Within GGA-PBE, C substituting for N (site 4 of 4) in GeSi2N4 [R3m] (1 in 16) is found to have an a-axis length of 5.623 Å, a lattice parameter c of 13.97 Å, an average of the 4 shortest interatomic distances from the doping site of 1.945 Å and a change in cell volume per atom of 1.041 %.
The (11-20) surface plane of PbCdSeTe [R3m] (8.7 Å film) was studied in GGA-PBE, where its average nearest-neighbour interatomic distance equals 2.703 Å, its distance between the top and bottom atomic planes of the slab equals 7.909 Å and its shortest nearest-neighbor distance equals 2.576 Å.
Within EAM (force field), PdAu4 [C2/m] (remark: without LO-TO splitting) is found to have an ω_max(Γ) of 144 cm^-1.
A sheet of Mo3SeS5 was studied in HSE, where its computed electronic band gap equals 2.12 eV.